crystal & space group & theory & result \\
\hline
Ba$_6$PuO$_8$ & Fm$\bar{3}$m & r2SCAN+U & average QTAIM atomic volume of Ba 25.8 Å³; average QTAIM atomic volume of Pu 16.4 Å³; average QTAIM atomic volume of O 17.9 Å³ \\
CuPuZrS$_4$ & Imma & r2SCAN & average QTAIM atomic volume of Cu 15.4 Å³; average QTAIM atomic volume of Pu 19.6 Å³; average QTAIM atomic volume of Zr 12.8 Å³; average QTAIM atomic volume of S 27.0 Å³ \\
V$_2$Mo$_3$Cr & Cmmm & r2SCAN & average QTAIM atomic volume of V 10.6 Å³; average QTAIM atomic volume of Mo 17.1 Å³; average QTAIM atomic volume of Cr 11.7 Å³ \\
V$_3$Rh & Immm & r2SCAN & average QTAIM atomic volume of V 11.4 Å³; average QTAIM atomic volume of Rh 18.8 Å³ \\